First-principles data

At the r2SCAN+rVV10 level, the reaction Zn(CO)2* + 2 Cl* → Zn vacancy + ZnCl2(CO)2(g) at a top Zn atom (originally bonded to 4 Cl) on (100) crystal face of the δ form of ZnCl₂ (surface unit cell of 1.82 nm²) (remark: not checked against measurements; a state may be metastable) shows a desorption energy of the etch product of 1.99 eV.
According to RPBE//r2SCAN+rVV10, the reaction HfBr2* + 2 F* → Hf vacancy + HfF2Br2(g) at a top Hf atom (originally bonded to 6 F) on HfF₄ (100) surface (surface unit cell of 1.52 nm²) (remark: not checked against measurements; a state may be metastable) has a desorption energy of the etch product of 0.09 eV.
At the RPBE//r2SCAN+rVV10 level, the reaction HfH4* → Hf vacancy + HfH4(g) at a top Hf atom (originally bonded to 4 O and 3 Cl) on Cl-covered monoclinic HfO₂(1̄11), 9.2 Cl atoms/nm² (surface unit cell of 1.31 nm²) (remark: not checked against measurements; includes the strain of a crowded layer; may include a rearrangement of the surface) shows a desorption energy of the etch product of 4.40 eV.
At the r2SCAN+rVV10 level, the reaction ZnCl2(NH3)* + 2 H* (on O) → Zn vacancy holding 2 H + ZnCl2(NH3)(g) at a top Zn atom (originally bonded to 3 O) on clean w-ZnO(101̄0) (surface unit cell of 1.34 nm²) (remark: not checked against measurements; a state may be metastable) shows a desorption energy of the etch product of 3.30 eV.
According to HSE06-D3(BJ)//r2SCAN+rVV10, the reaction Mg(Me2amd)* + Cl* → Mg vacancy + MgCl(Me2amd)(g) (Me2amd = N,N'-dimethylacetamidinate) at a top Mg atom (originally bonded to 5 Cl) on MgCl2(10-14) (1.56 nm² cell) (remark: not checked against measurements) has a desorption energy of the etch product of 3.17 eV.
At the r2SCAN+rVV10 level, the reaction GaCl3(CO)* + 3 H* (on O) → Ga vacancy holding 3 H + GaCl3(CO)(g) at a top Ga atom (originally bonded to 3 O) on clean (010)-oriented β-Ga₂O₃ slab (surface unit cell of 1.37 nm²) (remark: not checked against measurements; a state may be metastable; the surface is metastable, as it has a lower form) shows a desorption energy of the etch product of 2.60 eV.
According to RPBE//r2SCAN+rVV10, the reaction LaI* + 2 F* → La vacancy + LaF2I(g) at a top La atom (originally bonded to 9 F) on LaF3(0001) (1.33 nm² cell) (remark: not checked against measurements) has a desorption energy of the etch product of 2.92 eV.
According to r2SCAN+rVV10, the reaction Ga(CH3)3* → Ga(CH3)3(g) at the added Ga atom (originally bonded to 6 F) on GaF₃(011̄2) with a single GaF₃ unit added (surface unit cell of 2.01 nm²) (remark: not checked against measurements; a state may be metastable) has a desorption energy of the etch product of 2.11 eV.